Calculated properties

Q: What does PBE0-D3(BJ)//ωB97X-D3(BJ) give for the gas-phase dissociative electron attachment e⁻ + TiCpF3 → TiCpF2⁻ + F (remark: not checked against measurements; a ground state's spin is unsure)?
A: The thermochemical reaction threshold ΔE(0 K) is 4.61 eV.

Q: What does B2GP-PLYP-D3(BJ)//ωB97X-D3(BJ) give for the gas-phase dissociative electron attachment e⁻ + HfCp2(OH) → HfCp(OH)⁻ + Cp (remark: not checked against measurements; spin-contaminated)?
A: The thermochemical reaction threshold ΔE(0 K) is 4.31 eV.

Task: estimate the CCSD(T)//ωB97X-D3(BJ) result for the gas-phase dissociative electron attachment e⁻ + tBuBr → CH3CBrCH3 + CH3⁻ (parent molecule: tert-butyl bromide) (remark: not checked against measurements).
Answer: thermochemical reaction threshold ΔE(0 K) 3.69 eV

Task: estimate the B2GP-PLYP-D3(BJ)//ωB97X-D3(BJ) result for the gas-phase dissociative electron attachment e⁻ + Zr(NMe2)2(OH)2 → Zr(NMe2)(OH)2 + NMe2⁻ (remark: not checked against measurements).
Answer: thermochemical reaction threshold ΔE(0 K) 3.29 eV

Task: estimate the r²SCAN-D4//ωB97X-D3(BJ) result for the gas-phase dissociative electron attachment e⁻ + MoCp2(NH2)2 → MoCp(NH2)2⁻ + Cp (remark: not checked against measurements; a ground state's spin is unsure).
Answer: thermochemical reaction threshold ΔE(0 K) 1.89 eV

Task: estimate the B2GP-PLYP-D3(BJ)//ωB97X-D3(BJ) result for the process e⁻ + In(OAc)2 → In(OAc) + OAc⁻ (dissociative attachment, gas phase) (remark: not checked against measurements).
Answer: thermochemical reaction threshold ΔE(0 K) -1.14 eV

Task: estimate the PBE0-D3(BJ)//ωB97X-D3(BJ) result for the gas-phase dissociative ionization e⁻ + Si(vinyl)F2 → Si(vinyl)F + F⁺ + 2 e⁻ (remark: not checked against measurements).
Answer: thermochemical reaction threshold ΔE(0 K) 22.48 eV

Q: What does B2GP-PLYP-D3(BJ)//ωB97X-D3(BJ) give for the gas-phase dissociative electron attachment e⁻ + OEt → MeCHO + H⁻ (parent molecule: ethoxyl radical) (remark: not checked against measurements; a structure keeps a stray imaginary mode)?
A: The thermochemical reaction threshold ΔE(0 K) is 0.11 eV.

Task: estimate the ωB97M-V//ωB97X-D3(BJ) result for the gas-phase dissociative electron attachment e⁻ + RhCp(CO)(PF3) → Rh(CO)(PF3)⁻ + Cp (remark: not checked against measurements).
Answer: thermochemical reaction threshold ΔE(0 K) 1.67 eV

Q: What does r²SCAN-D4//ωB97X-D3(BJ) give for the gas-phase dissociative ionization e⁻ + SnH2(NMe2)2 → SnH(NMe2)2 + H⁺ + 2 e⁻ (remark: not checked against measurements)?
A: The thermochemical reaction threshold ΔE(0 K) is 16.30 eV.

Task: estimate the B2GP-PLYP-D3(BJ)//ωB97X-D3(BJ) result for the appearance of Br⁺ from gaseous SnCl2Br under electron impact (co-products: SnCl2 + 2 e⁻) (remark: not checked against measurements).
Answer: thermochemical reaction threshold ΔE(0 K) 12.95 eV

Q: What does CCSD(T)//ωB97X-D3(BJ) give for the gas-phase dissociative ionization e⁻ + AsH2(SiMe3) → AsH2 + SiMe3⁺ + 2 e⁻ (remark: not checked against measurements)?
A: The thermochemical reaction threshold ΔE(0 K) is 9.18 eV.